First-principles data

Calculations on the adsorbed product of the step O-H* + Mo(NtBu)2(NMe2)2 → O-Mo(NtBu)2(NMe2)* + HNMe2 on hydroxylated monoclinic HfO2(-111), with 2.3 terminal OH and 2.3 bridging OH per nm² (coverage 0.76 per nm²) with r²SCAN on r²SCAN+rVV10 geometries (remark: the product may have lower forms) yield a change in vacuum level on adsorption (after minus before) of -0.82 eV.